According to r2SCAN, a native C interstitial (C$_{\mathrm{i}}$) in HfTaC in Pnma has a binding energy of one added C atom of 1.33 eV, a volume that one added C atom takes up of 2.7 Å³ and a change of the cell's net moment with one C atom added of 0.00 μB.
According to r2SCAN, the (11$\bar{3}$) facet of Sr$_3$WO$_6$ (tristrontium tungstate) in P2$_1$/c has a surface energy of 0.94 J/m2.
According to a search for surface states (r2SCAN), Sr$_2$Ta$_2$O$_7$ (strontium pyrotantalate) in Cmcm has a calculated gap at the face of 3.36 eV.
According to r2SCAN+D4, Al$_2$S$_3$ (aluminum sulfide) in R$\bar{3}$m has a bulk modulus of 45 GPa.
According to r2SCAN+rVV10, Cu$_2$InGaTe$_2$Se$_2$ (120) in C2 has a surface energy of 0.52 J/m2.
According to r2SCAN, NiAuSb4 in P21/c has a bulk modulus of 89 GPa.
At the r2SCAN level, ZrPdAs (011) in Pmmn shows a surface energy of 1.55 J/m2.
At the PBEsol level, Zr$_5$NiSb$_3$ (10$\bar{1}$0) in P6$_3$/mcm (ISPIN = 1) shows a surface energy of 1.33 J/m2.
According to r2SCANh, Cd$_8$Be$_8$O$_{15}$Se in C2 has a calculated band gap with spin-orbit coupling of 1.90 eV, a density of 6.19 g/cm³ and an energy above competing phases of 206 meV/atom.
At the r2SCAN+rVV10 level, MgSnF$_4$ in C2 shows an energy of formation of -3.11 eV/atom.
At the r2SCAN level, h-yttrium manganite in P6$_3$cm shows a shear modulus of 77 GPa and a Young's modulus of 201 GPa.
At the r2SCAN level, LuAu$_2$ in I4/mmm shows a volume of 19.8 Å³/atom.
According to r2SCANh, Bi$_2$O$_2$Te (bismuth oxytelluride) in I4/mmm has a calculated least direct gap of 1.87 eV, a density of 9.52 g/cm³ and an energy above competing phases of 1 meV/atom.
At the r2SCAN+rVV10 level, HgAu$_2$GeTe$_3$S in Cm shows a net moment of 0.00 μB/atom.
At the HSE06 level, NaNd$_3$MnTi$_3$O$_{12}$ in P1 shows an energy of formation of -3.14 eV/atom.
According to r2SCAN, CaB$_2$C$_6$ in P6/mmm has a net moment of 0.00 μB/atom.